formula	space group	method	magnetic moment [μB/atom]
lithium magnesium orthosilicate (Li2MgSiO4)	I-42m	r²SCAN	0.00